| Formula | Space group | System | Theory | Remark | net spin magnetization integrated over the cell [Bohr magnetons] | Highest spin moment of any atom [Bohr magnetons] |
|---|---|---|---|---|---|---|
| In2GaAlP4 | Pmm2 | neutral gallium-site vacancy, 32-atom supercell | DFT (PBE) | doubtful: the moment doesn't fit the electron count, so bands are partly filled on this k-mesh | 1.889 | 0.154 |
| monoclinic Li2MnO3 | - | neutral manganese-on-lithium antisite (site 2 of 3), 36-atom supercell | DFT-LDA | doubtful: the moment doesn't fit the electron count, so bands are partly filled on this k-mesh | 4.987 | 3.516 |